Q: What does PBEsol give for a neutral missing palladium atom (V_Pd) in LaPdGaN (space group P4/nmm) (32-atom supercell, referenced to the pure elements)?
A: The E_form is 2.0 eV.